TASK gives the C_O substitutional defect near the amorphous SiO2–amorphous InGaZnO4 interface, model 2 (4.0 Å from interface 1 on the amorphous InGaZnO4 side) (remark: one site in one model; a metastable level in HSE06; the glass itself may hold the carrier; includes a wider rearrangement of the stack; the same calculation in HSE06 missed its lab check) a thermodynamic transition level ε(+1/0) relative to the valence band maximum of amorphous InGaZnO4 of 1.68 eV.
HISS predicts that defect complex of an oxygen vacancy and an added nitrogen atom near the a-Al2O3/a-InGaZnO4 heterointerface (1.4 Å from interface 2 on the amorphous Al2O3 side) (remark: one site in one model; the glass itself may hold the carrier; the same calculation in HSE06 missed its lab check) has a thermodynamic transition level ε(0/-1) relative to the valence band maximum of amorphous InGaZnO4 of 2.90 eV.